Calculated properties

At the HSE06 level, tetragonal SrNi4Sn2(101) surface [I4/mcm, tetragonal] (d_slab = 10.9 Å) shows a DOS within ~0.2 eV of EF of 0.447 states/eV per atom.